Simulation summary

## orthorhombic Mg4ZnSeTe4 [#44]
PET-OMat-S (machine-learned potential) results
B0: 38 GPa

## triclinic Mo2O2ICl7 [#1]
HSE06 hybrid DFT results
theoretical minimum direct band gap: 1.250 eV

## tetragonal intermetallic Fe7Sn [#139]
HSE06 hybrid DFT results
magnetic moment per atom: 2.41 μ_B/atom

## hexagonal scandium arsenide ScAs [#194]
HSE06 hybrid DFT results
near-Fermi-level density of states (DOS, window half-width ≈ 0.2 eV): 0.088 states/eV per atom